Calculated properties

Q: What does DFT (r2SCAN) give for cation-codoped polar orthorhombic Hf0.5Zr0.5O2 containing La (6.25% of cation sites) and Ta (6.25% of cation sites) (in-plane cell vectors of the polar phase's (001) plane scaled by 0% biaxial strain, own orientation of lowest energy, one special quasi-random Hf14Zr14La2Ta2O64 cell) (remark: not checked against measurements)?
A: The relative energy with respect to the ferroelectric Pca2_1 film is 0.0 meV per formula unit.